First-principles data

According to r2SCAN, calibrated, La$_{5}$Sb$_{4}$S (I4/m) (element: Sb) has an isomer shift δ(¹²¹Sb) of 1.08 mm/s.